compound; symmetry; system; method; remark; result
NiSi2; Fm-3m; -; PBEsol+DMFT; -; "largest lasting magnetic moment of any d shell in the paramagnetic regime 0.000 Bohr magnetons; instantaneous d-shell moment (maximum over sites) 0.971 Bohr magnetons; ratio of the quasiparticle effective mass to the band mass 1.061"
Pd2AuCu2; C2/m, No. 12; -; PBEsol+DMFT; -; "largest lasting magnetic moment of any d shell in the paramagnetic regime 0.013 Bohr magnetons; instantaneous d-shell moment (maximum over sites) 0.601 Bohr magnetons; ratio of the quasiparticle effective mass to the band mass 1.019"
NiAu2In; P4/mmm, No. 123; -; PBEsol+DMFT; -; "largest lasting magnetic moment of any d shell in the paramagnetic regime 0.135 Bohr magnetons; instantaneous d-shell moment (maximum over sites) 0.976 Bohr magnetons; ratio of the quasiparticle effective mass to the band mass 1.479"
SrCuCl4; I4/mcm, No. 140; -; PBEsol+DMFT; not the ground state; "largest lasting magnetic moment of any d shell in the paramagnetic regime 0.942 Bohr magnetons; instantaneous d-shell moment (maximum over sites) 0.974 Bohr magnetons"
HfMoGa; Imma, No. 74; -; PBEsol+DMFT; -; "largest lasting magnetic moment of any d shell in the paramagnetic regime 0.100 Bohr magnetons; instantaneous d-shell moment (maximum over sites) 1.748 Bohr magnetons; ratio of the quasiparticle effective mass to the band mass 1.046"
FeRh2Sn; I4/mmm; -; PBEsol+DMFT; -; "largest lasting magnetic moment of any d shell in the paramagnetic regime 2.858 Bohr magnetons; instantaneous d-shell moment (maximum over sites) 2.989 Bohr magnetons"
VTaCSe2; P3m1; -; PBEsol+DMFT; -; "largest lasting magnetic moment of any d shell in the paramagnetic regime 0.104 Bohr magnetons; instantaneous d-shell moment (maximum over sites) 1.784 Bohr magnetons; ratio of the quasiparticle effective mass to the band mass 1.123"
3R-niobium disulfide; -; -; PBEsol+DMFT; -; "largest lasting magnetic moment of any d shell in the paramagnetic regime 0.266 Bohr magnetons; instantaneous d-shell moment (maximum over sites) 1.690 Bohr magnetons; ratio of the quasiparticle effective mass to the band mass 1.184"
ScMnAsO; P4/nmm, No. 129; -0.5% biaxial strain in the (001) plane; PBEsol+DMFT; -; "largest lasting magnetic moment of any d shell in the paramagnetic regime 3.149 Bohr magnetons; instantaneous d-shell moment (maximum over sites) 3.407 Bohr magnetons"
Sc3CoAu2; P4/mmm, No. 123; on the lattice of Sc3CoPd2; PBEsol+DMFT; -; "largest lasting magnetic moment of any d shell in the paramagnetic regime 0.290 Bohr magnetons; instantaneous d-shell moment (maximum over sites) 1.441 Bohr magnetons; ratio of the quasiparticle effective mass to the band mass 1.157"
BaPd4O8; R-3m, No. 166; -; PBEsol+DMFT; doubtful: differences from other cells or methods may come from unequal k-meshes, smearings or other settings; "largest lasting magnetic moment of any d shell in the paramagnetic regime 1.429 Bohr magnetons; instantaneous d-shell moment (maximum over sites) 1.576 Bohr magnetons"
Y3Ru2Ni; P4/mmm, No. 123; +1% biaxial strain in the (110) plane; PBEsol+DMFT; -; "largest lasting magnetic moment of any d shell in the paramagnetic regime 0.080 Bohr magnetons; instantaneous d-shell moment (maximum over sites) 1.441 Bohr magnetons; ratio of the quasiparticle effective mass to the band mass 1.131"
Mg2CoPtCu4; I4/mmm; -; PBEsol+DMFT; not the ground state; "largest lasting magnetic moment of any d shell in the paramagnetic regime 1.025 Bohr magnetons; instantaneous d-shell moment (maximum over sites) 1.527 Bohr magnetons; ratio of the quasiparticle effective mass to the band mass 2.874"
TiNiSb; P63mc; -; PBEsol+DMFT; -; "largest lasting magnetic moment of any d shell in the paramagnetic regime 0.222 Bohr magnetons; instantaneous d-shell moment (maximum over sites) 1.673 Bohr magnetons; ratio of the quasiparticle effective mass to the band mass 1.272"
Cs2RuBr6; Fm-3m; -; PBEsol+DMFT; -; "largest lasting magnetic moment of any d shell in the paramagnetic regime 1.773 Bohr magnetons; instantaneous d-shell moment (maximum over sites) 2.161 Bohr magnetons"
Cs2RuClBr5; I4mm, No. 107; -; PBEsol+DMFT; -; "largest lasting magnetic moment of any d shell in the paramagnetic regime 1.737 Bohr magnetons; instantaneous d-shell moment (maximum over sites) 2.131 Bohr magnetons"
Ni6HfAl; P-6m2, No. 187; -; PBEsol+DMFT; -; "largest lasting magnetic moment of any d shell in the paramagnetic regime 0.099 Bohr magnetons; instantaneous d-shell moment (maximum over sites) 1.005 Bohr magnetons; ratio of the quasiparticle effective mass to the band mass 1.388"
RuSe2; C2/m; +3.6% shear strain between [001] and [010]; PBEsol+DMFT; -; "largest lasting magnetic moment of any d shell in the paramagnetic regime 0.044 Bohr magnetons; instantaneous d-shell moment (maximum over sites) 1.495 Bohr magnetons"
Cs2MoF5; P4/mmm, No. 123; -; PBEsol+DMFT; not the ground state; "largest lasting magnetic moment of any d shell in the paramagnetic regime 2.853 Bohr magnetons; instantaneous d-shell moment (maximum over sites) 2.949 Bohr magnetons"
TiNiIrSn; I-4m2; -; PBEsol+DMFT; -; "largest lasting magnetic moment of any d shell in the paramagnetic regime 0.360 Bohr magnetons; instantaneous d-shell moment (maximum over sites) 1.577 Bohr magnetons; ratio of the quasiparticle effective mass to the band mass 1.639"
3R-niobium diselenide; R3m, No. 160; -0.5% biaxial strain in the (0001) plane; PBEsol+DMFT; -; "largest lasting magnetic moment of any d shell in the paramagnetic regime 0.269 Bohr magnetons; instantaneous d-shell moment (maximum over sites) 1.712 Bohr magnetons; ratio of the quasiparticle effective mass to the band mass 1.193"
rock-salt titanium carbide; -; -; PBEsol+DMFT; -; "largest lasting magnetic moment of any d shell in the paramagnetic regime 0.028 Bohr magnetons; instantaneous d-shell moment (maximum over sites) 1.484 Bohr magnetons; ratio of the quasiparticle effective mass to the band mass 1.038"
WRu; Pmma, No. 51; -; PBEsol+DMFT; -; "largest lasting magnetic moment of any d shell in the paramagnetic regime 0.078 Bohr magnetons; instantaneous d-shell moment (maximum over sites) 1.519 Bohr magnetons; ratio of the quasiparticle effective mass to the band mass 1.072"
MnFeNi4Cu2N2; I4/mmm, No. 139; -; PBEsol+DMFT; not the ground state; "largest lasting magnetic moment of any d shell in the paramagnetic regime 3.414 Bohr magnetons; instantaneous d-shell moment (maximum over sites) 3.594 Bohr magnetons"
AlB2-type NbB2; P6/mmm; -; PBEsol+DMFT; -; "largest lasting magnetic moment of any d shell in the paramagnetic regime 0.029 Bohr magnetons; instantaneous d-shell moment (maximum over sites) 1.678 Bohr magnetons; ratio of the quasiparticle effective mass to the band mass 1.063"
HfFeIrZn; F-43m; -; PBEsol+DMFT; -; "largest lasting magnetic moment of any d shell in the paramagnetic regime 1.155 Bohr magnetons; instantaneous d-shell moment (maximum over sites) 1.992 Bohr magnetons; ratio of the quasiparticle effective mass to the band mass 1.973"
VIrGe; F-43m, No. 216; -; PBEsol+DMFT; -; "largest lasting magnetic moment of any d shell in the paramagnetic regime 0.000 Bohr magnetons; instantaneous d-shell moment (maximum over sites) 1.803 Bohr magnetons"
Ti3GaC; Pm-3m, No. 221; -; PBEsol+DMFT; -; "largest lasting magnetic moment of any d shell in the paramagnetic regime 0.133 Bohr magnetons; instantaneous d-shell moment (maximum over sites) 1.598 Bohr magnetons; ratio of the quasiparticle effective mass to the band mass 1.209"
PtNiO4; C2/m, No. 12; -; PBEsol+DMFT; -; "largest lasting magnetic moment of any d shell in the paramagnetic regime 0.068 Bohr magnetons; instantaneous d-shell moment (maximum over sites) 1.218 Bohr magnetons"
Mo2Co3Ag; P-6m2, No. 187; on the lattice of Mo2Co3Ni; PBEsol+DMFT; -; "largest lasting magnetic moment of any d shell in the paramagnetic regime 0.366 Bohr magnetons; instantaneous d-shell moment (maximum over sites) 1.750 Bohr magnetons; ratio of the quasiparticle effective mass to the band mass 1.593"
Ni5Al; Cmmm, No. 65; -4.5% uniaxial strain along [001]; PBEsol+DMFT; -; "largest lasting magnetic moment of any d shell in the paramagnetic regime 0.205 Bohr magnetons; instantaneous d-shell moment (maximum over sites) 1.026 Bohr magnetons; ratio of the quasiparticle effective mass to the band mass 1.820"
Hf6Nb2WIn3; Cmmm, No. 65; -; PBEsol+DMFT; -; "largest lasting magnetic moment of any d shell in the paramagnetic regime 0.143 Bohr magnetons; instantaneous d-shell moment (maximum over sites) 1.716 Bohr magnetons; ratio of the quasiparticle effective mass to the band mass 1.043"